First-principles data

gamma-indium sesquiselenide [No. 169]
functional: r²SCAN+rVV10
lattice thermal conductivity along the a axis at 300 K from the Boltzmann transport equation with r2SCAN: 1.28 W/m·K
lattice thermal cond. κ_latt ∥ b (T = 300 K, r2SCAN, Boltzmann eq.): 1.28 W/m·K
lattice thermal conductivity κL in the c direction at 300 K from the phonon BTE with the r2SCAN functional: 1.24 W/m·K
phonon mean free path at which the normalized cumulative κL reaches 0.5 (BTE with r2SCAN, T = 300 K): 67.0 nm
isotopically pure average lattice thermal conductivity at 300 K (r2SCAN, BTE): 1.28 W/m·K
4-phonon to total scattering rate ratio for heat-carrying modes (phonon BTE, r2SCAN, 300 K): 9.1 %
experiment: In2Se3 (α): thermal conductivity 1.05 W/(m K) (300 K); In2Se3 (β, R-3m): thermal conductivity 60 W/(m K) (in the basal plane, 35 nm thick layer, micro-Raman with FEA)

F1 N3 Sr1 [No. 187]
functional: PBE0
computed lowest direct bandgap: 6.21 eV
computed band gap including spin-orbit coupling: 6.06 eV
crystallographic density Dx: 2.89 g/cc
formation energy with respect to competing phases: 136 meV/atom

Al1 F4 H2 K1 Na1 Rb1 [No. 131]
functional: the Bethe-Salpeter equation (on r²SCAN's bands)
BSE binding energy of the lowest singlet exciton: 1.401 eV
E(first non-dark singlet) − E(S1): 0.000 meV
E(S1) − E(T1): 947.2 meV

Sr2HfO4 [P42/ncm]
functional: HSE06 hybrid DFT
computed lowest direct bandgap: 5.49 eV
computed band gap including spin-orbit coupling: 5.41 eV

half-Heusler LuPtSb(100) [No. 216]
functional: r2SCAN meta-GGA
surface energy per unit area: 1.31 J/m²

Al5 Ti1(111) [No. 10]
functional: r2SCAN meta-GGA
surface energy per unit area: 0.98 J/m²

C7 Mo4 Ti3 [No. 156], spin-orbit: if heavy
functional: r2SCAN meta-GGA
electrical resistivity of a square nanowire 8 nm wide at 300 K (r2SCAN, with any SOC correction): 40.9 micro-ohm cm

Lu1 S6 Sr2 Ta1 [No. 14]
functional: HSE06 hybrid DFT
computed lowest direct bandgap: 1.37 eV
crystallographic density Dx: 5.24 g/cc
formation energy with respect to competing phases: 44 meV/atom

Ge1 Hg3 Te5 [No. 20]
functional: r²SCAN+rVV10
computed energy band gap: 0.50 eV

Cu1 Ga1 S4 Zn2 [No. 17]
functional: DD-r²SCANH with spin-orbit coupling
energy by which the lowest direct gap exceeds the band gap with the DD-r2SCANH functional: 0.00 eV

Al4 Mg2 Mn2 Mo3 O16 [No. 186]
functional: HSE06 hybrid DFT
atomic volume: 10.4 Å³ per atom

silver bismuth diselenide [No. 227], temperature: 600, bands: hse06, carriers: electrons, doping: 19
functional: AMSET without the carriers' screening of phonons (r²SCAN's bands fitted to HSE06's, with spin-orbit coupling)
AMSET-calculated electron mobility μe at 600 K: 39 cm²/(V s)
second-best-axis μn at 600 K computed with AMSET: 39 cm²/(V s)
POP share of the total electron scattering rate at 600 K (pure crystal): 92 %
electron POP scattering rate at 600 K (undoped crystal): 108.5 per ps
μn from AMSET at 600 K and 10¹⁹ electrons/cm³: 37 cm²/(V s)
n-type electrical conductivity from AMSET at a carrier density of 10¹⁹ cm⁻³ and T = 600 K: 59 S/cm